DFT results

1. CuAgGeS2Te (P1): r²SCAN+D3(BJ) V/N 22.5 Å^3/atom
2. MnRu2Sb (Fm-3m): SevenNet-l3i5 (machine-learned potential) (remark: without LO-TO splitting) ω_max(Γ) 201 1/cm
3. rhombohedral Ge3Sn6C (#160): BEEF-vdW (remark: doubtful: it includes the strain energy of another functional's geometry) formation energy 0.36 eV per atom
4. tetragonal Zn2ScPd3 (#123): DFT (PBEsol) calculated energy band gap 0.00 eV
5. trigonal ordered Cd0.25Zn0.75S0.75Te0.25 (#156): DFT (r2SCAN) formation energy -0.78 eV per atom
6. tetragonal Cd2AsI (#122): DFT (PBEsol) (remark: doubtful) hole effective mass mh* harmonically averaged over directions 0.172 m₀
7. rhombohedral V2W3 (#166): DFT (r2SCAN) (remark: doubtful) orientationally averaged ρλ figure of merit 9.865 10⁻¹⁶ Ω m²
8. Li2BeSiSe4 (I-4): DFT (r2SCAN) V/N 21.1 Å^3/atom
9. Ag3VTe4 (P-43m), +2% biaxial strain in the (110) plane: hybrid DFT (HSE06) minimum optical phonon frequency ω_min at the Γ point (imaginary modes negative) 34.50 1/cm
10. AgAlSe2 (P42/m): DFT (r2SCAN) (remark: doubtful) directionally averaged lattice thermal conductivity κL at 300 K 2.340 W m⁻¹ K⁻¹, lattice thermal conductivity κ⊥ (normal to c) at 300 K 1.185 W m⁻¹ K⁻¹, c-axis phonon thermal conductivity κph at T = 300 K 4.648 W m⁻¹ K⁻¹, isotropic average of the lattice thermal conductivity tensor at 300 K in the absence of isotopic disorder 2.385 W m⁻¹ K⁻¹
11. monoclinic ordered Zn0.5Hg0.5Te0.5Se0.5 (#8): DFT (PBEsol) V/N 28.0 Å^3/atom
12. tetragonal WCoAl5 (#123): DFT (r2SCAN) V/N 14.8 Å^3/atom
13. CaF2-type FeSi2, +1% biaxial strain in the (111) plane: DFT (r2SCAN) mean density of states in a window of roughly ±0.2 eV centred on EF 0.843 states/eV per atom, average Fermi velocity 4.202 10⁵ m/s, strain energy per atom 1.884 meV/atom, average in-plane stress (tensile positive) 2.328 GPa
14. CdSn2As2 (R-3m), +4.5% shear strain between [11-20] and [1-100]: DFT (r2SCAN) (remark: without LO-TO splitting) ω_max(Γ) 184 1/cm
15. tetragonal GeTiN2O (#107): AM05 calculated lowest direct band-gap energy E_dir 0.977 eV
16. trigonal PtMo2S3Se3 (#156): DFT (LDA) V/N 18.4 Å^3/atom
17. orthorhombic SrPtZn2Ga (#44): r²SCAN+SOC V/N 20.1 Å^3/atom
18. NiWP2 (P63/mmc): DFT (PBEsol) V/N 13.2 Å^3/atom
19. La2NiC2 (I4/mmm): hybrid DFT (HSE06) mean density of states in a window of roughly ±0.2 eV centred on EF 0.651 states/eV per atom, Voigt–Reuss–Hill shear modulus 37.03 GPa, Young's modulus (Voigt–Reuss–Hill average) 98.56 GPa, C11 161.1 GPa, C12 77.71 GPa, C13 50.04 GPa
20. trigonal AlAu2Cu9 (#164): hybrid DFT (HSE06) mean density of states in a window of roughly ±0.4 eV centred on EF 0.257 states/eV per atom
21. tetragonal CaNiN (#131): hybrid DFT (HSE06) formation energy -0.58 eV per atom
22. monoclinic Ba2CuAgCd2S5 (#8), +1.5% biaxial strain in the (001) plane: r²SCANh+SOC calculated lowest direct band-gap energy E_dir 1.924 eV, strain energy per atom 3.129 meV/atom, average in-plane stress (tensile positive) 1.374 GPa
23. cubic V2MoFe (#225): MACE-MPA-0 (machine-learned potential) minimum optical phonon frequency ω_min at the Γ point (imaginary modes negative) 234.0 1/cm
24. monoclinic ordered In0.25Ga0.5Al0.25P0.75Sb0.25 (#8): HISS calculated energy band gap 1.32 eV